WC predicts that Pb2ZnS2Se (Cmc21) has an electron band mass of 0.37 m_e.

WC predicts that Pb3SnTeSSe2 (C2/m) (remark: doubtful: it includes the strain energy of another functional's geometry) has a formation energy from the elements of -0.51 eV/atom.

optB88-vdW predicts that V7Cu (I4/mmm) has a calculated Eg of 0.00 eV.

GGA-PBEsol predicts that HfIn2F8 (C2/m) has a lowest optical phonon frequency at Γ (imaginary shown as negative) of 35.90 cm-1, an ε∞ (isotropic average) of 2.589 and a mean long-wavelength refractive index of 1.609.